Computed values

formula, case, theory, remark, result
an O vacancy near the interface of amorphous Al2O3 on amorphous In3GaZn2O8, "5.2 Å into the amorphous Al2O3 from interface 1, total charge +1, reaction: H in the O vacancy → the vacancy + H on a nearby anion", HISS + transition-state theory with a kT/h prefactor, one path at one site in one model; may include a change elsewhere in the stack; not checked against measurements, log10 of the ZPE-corrected forward rate constant in s⁻¹ at 125 °C -34.8; log10 of the ZPE-corrected forward rate constant in s⁻¹ at 400 °C -15.1; zero-point-corrected log10 of the reverse reaction rate in s⁻¹ at 125 °C -4.0; zero-point-corrected log10 of the reverse reaction rate in s⁻¹ at 400 °C 3.1
O dangling bond with three Hf back bonds close to the interface of amorphous HfO2 on monolayer MoS2, "1.8 Å into the amorphous HfO2 from interface 1, total charge 0, reaction: O-H + H′2 → O-H′ + HH′", HSE06+D3(BJ) + transition-state theory with a kT/h prefactor, one path at one site in one model; not checked against measurements, log10 of the ZPE-corrected forward rate constant in s⁻¹ at 125 °C 1.1; log10 of the ZPE-corrected forward rate constant in s⁻¹ at 400 °C 6.2; zero-point-corrected log10 of the reverse reaction rate in s⁻¹ at 125 °C 2.4; zero-point-corrected log10 of the reverse reaction rate in s⁻¹ at 400 °C 6.9
regular O atom near the a-HfO2/a-InGaZnO4 interface, "2.7 Å into the amorphous InGaZnO4 from interface 1, total charge +1, reaction: O-H → H on another O, sought towards the channel's middle", r2SCAN + transition-state theory with a kT/h prefactor, one path at one site in one model; may include a change elsewhere in the stack; not checked against measurements, log10 of the ZPE-corrected forward rate constant in s⁻¹ at 125 °C 4.5; log10 of the ZPE-corrected forward rate constant in s⁻¹ at 400 °C 8.2; zero-point-corrected log10 of the reverse reaction rate in s⁻¹ at 125 °C 10.3; zero-point-corrected log10 of the reverse reaction rate in s⁻¹ at 400 °C 11.6
"three-coordinated Si dangling-bond site (all three neighbours O) near the interface of SiO2 on a Si(001) substrate, interface model 2", "2.6 Å into the amorphous SiO2 from interface 1, total charge 0, reaction: Si• + H2O → Si-OH + H", HSE06 + transition-state theory with a kT/h prefactor, one path at one site in one model; not checked against measurements, log10 of the ZPE-corrected forward rate constant in s⁻¹ at 125 °C 2.3; log10 of the ZPE-corrected forward rate constant in s⁻¹ at 400 °C 6.8; zero-point-corrected log10 of the reverse reaction rate in s⁻¹ at 125 °C -5.4; zero-point-corrected log10 of the reverse reaction rate in s⁻¹ at 400 °C 2.3
"near-interface Si dangling-bond defect (two Ge neighbors, one Si neighbor) in HfO2/SiO2/strained Si0.75Ge0.25(001) (lattice-matched in plane to Si)", "0.6 Å into the Si0.75Ge0.25 from interface 4, the lower (001) face of Si0.75Ge0.25 against SiO2, total charge 0, reaction: Si-H + HF → Si-F + H2", RPBE + transition-state theory with a kT/h prefactor, one path at one site in one model; not checked against measurements, log10 of the ZPE-corrected forward rate constant in s⁻¹ at 125 °C -4.3; log10 of the ZPE-corrected forward rate constant in s⁻¹ at 400 °C 3.0
V_O near the Al2O3/Al0.25Ga0.75N(0001) interface, "0.8 Å into the amorphous Al2O3 from interface 1, the Ga face, (0001), of Al0.25Ga0.75N against Al2O3, total charge 0, reaction: the O vacancy + H2 → 2 H on its cations", RPBE + transition-state theory with a kT/h prefactor, "one path at one site in one model; an end point may not be fully relaxed; more than one step, with one saddle converged; not checked against measurements", log10 of the ZPE-corrected forward rate constant in s⁻¹ at 125 °C 6.2; log10 of the ZPE-corrected forward rate constant in s⁻¹ at 400 °C 9.2
O vacancy near the amorphous Al2O3/amorphous InGa3Zn2O8 interface, "1.2 Å into the amorphous Al2O3 from interface 1, total charge +1, reaction: H in the O vacancy → the vacancy + H on a nearby anion", r2SCAN + transition-state theory with a kT/h prefactor, one path at one site in one model; not checked against measurements, log10 of the ZPE-corrected forward rate constant in s⁻¹ at 125 °C -2.8; log10 of the ZPE-corrected forward rate constant in s⁻¹ at 400 °C 3.8; zero-point-corrected log10 of the reverse reaction rate in s⁻¹ at 125 °C 1.8; zero-point-corrected log10 of the reverse reaction rate in s⁻¹ at 400 °C 6.6
N3≡Si• dangling bond near the Si3N4/GaN polar-face interfaces, "5.1 Å into the amorphous Si3N4 from interface 2, the N face, (000-1), of GaN against Si3N4, total charge 0, reaction: Si-H + HF → Si-F + H2", r2SCAN+rVV10 + transition-state theory with a kT/h prefactor, one path at one site in one model; not checked against measurements, log10 of the ZPE-corrected forward rate constant in s⁻¹ at 125 °C -6.9; log10 of the ZPE-corrected forward rate constant in s⁻¹ at 400 °C 1.4; zero-point-corrected log10 of the reverse reaction rate in s⁻¹ at 125 °C 5.5; zero-point-corrected log10 of the reverse reaction rate in s⁻¹ at 400 °C 8.7
regular O atom near the a-HfO2/a-In2O3 interface, "0.3 Å into the amorphous In2O3 from interface 2, total charge +1, reaction: O-H → H on another O, sought towards the channel's middle", r2SCAN + transition-state theory with a kT/h prefactor, one path at one site in one model; not checked against measurements, log10 of the ZPE-corrected forward rate constant in s⁻¹ at 125 °C 10.1; log10 of the ZPE-corrected forward rate constant in s⁻¹ at 400 °C 11.5; zero-point-corrected log10 of the reverse reaction rate in s⁻¹ at 125 °C 7.1; zero-point-corrected log10 of the reverse reaction rate in s⁻¹ at 400 °C 9.7
SiO2 on Si0.75Ge0.25(110) strained to Si, "Si dangling bond (backed by three Si, a centre of the Pb family) near the interface, 0.7 Å into the Si0.75Ge0.25 from interface 2, total charge +1, reaction: Si-H + H in a bond of the channel → bare Si + H2", HSE06 + transition-state theory with a kT/h prefactor, one path at one site in one model; the H2 is bound to the site; an end point may not be fully relaxed; this method missed its lab check, log10 of the ZPE-corrected forward rate constant in s⁻¹ at 125 °C 2.8; log10 of the ZPE-corrected forward rate constant in s⁻¹ at 400 °C 7.2; zero-point-corrected log10 of the reverse reaction rate in s⁻¹ at 125 °C 5.0; zero-point-corrected log10 of the reverse reaction rate in s⁻¹ at 400 °C 8.5
a Si dangling bond (backed by two Si and one O) near the interface of HfSiO4 on Si(001), "0.7 Å into the Si from interface 1, the upper (001) face of Si against HfSiO4, total charge 0, reaction: Si• + H2 → Si-H + H", RPBE + transition-state theory with a kT/h prefactor, "one path at one site in one model; the released atom ends up bonded, not free; the same calculation in HSE06 missed its lab check", log10 of the ZPE-corrected forward rate constant in s⁻¹ at 125 °C 7.7; log10 of the ZPE-corrected forward rate constant in s⁻¹ at 400 °C 10.0
"silicon dangling bond backed by one germanium, one oxygen and one silicon atom near the interface of HfO2/SiO2 on Si0.5Ge0.5(001) strained to the silicon lattice", "0.7 Å into the Si0.5Ge0.5 from interface 1, the upper (001) face of Si0.5Ge0.5 against SiO2, total charge 0, reaction: Si• + HF → Si-F + H", r2SCAN + transition-state theory with a kT/h prefactor, "one path at one site in one model; the released atom ends up bonded, not free; not checked against measurements", log10 of the ZPE-corrected forward rate constant in s⁻¹ at 125 °C 1.7; log10 of the ZPE-corrected forward rate constant in s⁻¹ at 400 °C 6.5; zero-point-corrected log10 of the reverse reaction rate in s⁻¹ at 125 °C -9.0; zero-point-corrected log10 of the reverse reaction rate in s⁻¹ at 400 °C 0.2
Si2=N• dangling bond near the Si3N4/Si(001) interface, "0.1 Å into the Si from interface 2, total charge +1, reaction: N-H → bare N + H in a nearby bond", r2SCAN + transition-state theory with a kT/h prefactor, "one path at one site in one model; a carrier stays in the bands, so the reacting atoms have another charge; not checked against measurements", log10 of the ZPE-corrected forward rate constant in s⁻¹ at 125 °C -16.4; log10 of the ZPE-corrected forward rate constant in s⁻¹ at 400 °C -4.2
O vacancy near the amorphous HfO2/amorphous InGa3Zn2O8 interface, "0.7 Å into the amorphous InGa3Zn2O8 from interface 1, total charge +2, reaction: H in the O vacancy + H on a nearby anion → the vacancy + H2", HSE06 + transition-state theory with a kT/h prefactor, one path at one site in one model; the H2 is bound to the site; the reactants have a lower arrangement; not checked against measurements, log10 of the ZPE-corrected forward rate constant in s⁻¹ at 125 °C -0.2; log10 of the ZPE-corrected forward rate constant in s⁻¹ at 400 °C 5.4
regular Si-O bond near the interface of SiO2 on the polar faces of GaN, "1.3 Å into the amorphous SiO2 from interface 1, the Ga face, (0001), of GaN against SiO2, total charge 0, reaction: among the atoms of Si-O + H2, a step that breaks Ga-O and H-H and forms Ga-H and O-H", r2SCAN+rVV10 + transition-state theory with a kT/h prefactor, one path at one site in one model; a more direct path may be much lower; not checked against measurements, log10 of the ZPE-corrected forward rate constant in s⁻¹ at 125 °C -21.2; log10 of the ZPE-corrected forward rate constant in s⁻¹ at 400 °C -7.1; zero-point-corrected log10 of the reverse reaction rate in s⁻¹ at 125 °C -16.4; zero-point-corrected log10 of the reverse reaction rate in s⁻¹ at 400 °C -4.2
regular Si-O bond near the interface of orthorhombic Hf0.5Zr0.5O2(100) on amorphous SiO2, "0.6 Å into the amorphous SiO2 from interface 1, total charge 0, reaction: among the atoms of Si-O + H2O, a step that breaks Hf-O, Hf-O and O-H and forms Hf-O and O-H", HISS + transition-state theory with a kT/h prefactor, one path at one site in one model; a more direct path may be much lower; not checked against measurements, log10 of the ZPE-corrected forward rate constant in s⁻¹ at 125 °C -10.2; log10 of the ZPE-corrected forward rate constant in s⁻¹ at 400 °C -0.5; zero-point-corrected log10 of the reverse reaction rate in s⁻¹ at 125 °C 8.7; zero-point-corrected log10 of the reverse reaction rate in s⁻¹ at 400 °C 10.6
a Si dangling bond (backed by two N and one O) near the interface of Si4O5N2 on Si(001), "1.9 Å into the amorphous Si4O5N2 from interface 1, total charge 0, reaction: Si-H + H2O → Si-OH + H2", r2SCAN + transition-state theory with a kT/h prefactor, one path at one site in one model; not checked against measurements, log10 of the ZPE-corrected forward rate constant in s⁻¹ at 125 °C -8.4; log10 of the ZPE-corrected forward rate constant in s⁻¹ at 400 °C 0.5; zero-point-corrected log10 of the reverse reaction rate in s⁻¹ at 125 °C -19.0; zero-point-corrected log10 of the reverse reaction rate in s⁻¹ at 400 °C -5.8
AsGaIn≡As• defect near the interface of Al2O3 on As-ended In0.5Ga0.5As(001), "1.4 Å into the In0.5Ga0.5As from interface 2, the lower As-terminated (001) face of In0.5Ga0.5As against Al2O3, total charge 0, reaction: among the atoms of As• + HCl, a step that breaks As-H and forms As-H", HISS + transition-state theory with a kT/h prefactor, one path at one site in one model; a more direct path may be much lower; the dangling bond's spin starts on another atom; not checked against measurements, log10 of the ZPE-corrected forward rate constant in s⁻¹ at 125 °C -7.9; log10 of the ZPE-corrected forward rate constant in s⁻¹ at 400 °C 0.9; zero-point-corrected log10 of the reverse reaction rate in s⁻¹ at 125 °C -8.2; zero-point-corrected log10 of the reverse reaction rate in s⁻¹ at 400 °C 0.6
regular In–O bond near the interface between amorphous InGaZnO4 and amorphous Al2O3 on top of it, "3.3 Å into the amorphous InGaZnO4 from interface 2, total charge 0, reaction: In-O + H2O → In-OH + H-O", HSE06 + transition-state theory with a kT/h prefactor, one path at one site in one model; may include a change elsewhere in the stack; not checked against measurements, log10 of the ZPE-corrected forward rate constant in s⁻¹ at 125 °C 7.9; log10 of the ZPE-corrected forward rate constant in s⁻¹ at 400 °C 10.2
"Ge dangling bond with two Ge and one Si back-bond near the SiO2/Si0.25Ge0.75(001) interface, the Si0.25Ge0.75 relaxed", "0.5 Å into the Si0.25Ge0.75 from interface 2, total charge 0, reaction: Ge• + H2 → Ge-H + H", HSE06 + transition-state theory with a kT/h prefactor, "one path at one site in one model; the released atom ends up bonded, not free; more than one step, with one saddle converged; this method missed its lab check", log10 of the ZPE-corrected forward rate constant in s⁻¹ at 125 °C -4.1; log10 of the ZPE-corrected forward rate constant in s⁻¹ at 400 °C 3.1
trivalent silicon defect bonded to three oxygen atoms near the interface of SiO2 on the polar faces of 4H-SiC, "4.6 Å into the amorphous SiO2 from interface 1, the Si face, (0001), of 4H-SiC against SiO2, total charge +1, reaction: Si-H + H on an anion → bare Si + H2", r2SCAN + transition-state theory with a kT/h prefactor, one path at one site in one model; the bonds that change differ from those named; the same calculation in HSE06 missed its lab check, log10 of the ZPE-corrected forward rate constant in s⁻¹ at 125 °C 0.5; log10 of the ZPE-corrected forward rate constant in s⁻¹ at 400 °C 5.8; zero-point-corrected log10 of the reverse reaction rate in s⁻¹ at 125 °C 3.7; zero-point-corrected log10 of the reverse reaction rate in s⁻¹ at 400 °C 7.7
an O vacancy near the interface of amorphous HfO2 on amorphous In3GaZn2O8, "2.8 Å into the amorphous In3GaZn2O8 from interface 2, total charge 0, reaction: the O vacancy + H2 → 2 H on its cations", RPBE + transition-state theory with a kT/h prefactor, one path at one site in one model; not checked against measurements, log10 of the ZPE-corrected forward rate constant in s⁻¹ at 125 °C 5.1; log10 of the ZPE-corrected forward rate constant in s⁻¹ at 400 °C 8.6; zero-point-corrected log10 of the reverse reaction rate in s⁻¹ at 125 °C -1.0; zero-point-corrected log10 of the reverse reaction rate in s⁻¹ at 400 °C 4.9
O vacancy near the amorphous SiO2/amorphous InGaZnO4 interface (model 2), "0.5 Å into the amorphous InGaZnO4 from interface 1, total charge +1, reaction: H in the O vacancy → the vacancy + H on a nearby anion", r2SCAN + transition-state theory with a kT/h prefactor, one path at one site in one model; not checked against measurements, log10 of the ZPE-corrected forward rate constant in s⁻¹ at 125 °C -13.2; log10 of the ZPE-corrected forward rate constant in s⁻¹ at 400 °C -2.3; zero-point-corrected log10 of the reverse reaction rate in s⁻¹ at 125 °C -4.0; zero-point-corrected log10 of the reverse reaction rate in s⁻¹ at 400 °C 3.1
near-interface Ge dangling bond with three Ge back-bonds at GeO2/Ge(001), "1.5 Å into the Ge from interface 2, total charge +1, reaction: Ge-H + H in a bond of the channel → bare Ge + H2", r2SCAN + transition-state theory with a kT/h prefactor, one path at one site in one model; the reactants have a lower arrangement; not checked against measurements, log10 of the ZPE-corrected forward rate constant in s⁻¹ at 125 °C 3.5; log10 of the ZPE-corrected forward rate constant in s⁻¹ at 400 °C 7.6